First-principles data

| Crystal | Symmetry | Method | Result |
|---|---|---|---|
| Cu2Pd3Te4 | P-3m1, #164 | r²SCAN+rVV10 | density 8.71 g/cm³; energy above competing phases 32 meV/atom; cohesive energy 3.76 eV/atom; states at Fermi level 0.44 per eV per atom |
| Ba6Ca3SiSb2N2 | P-3m1, #164 | r²SCAN+rVV10 | volume 30.5 Å³ per atom |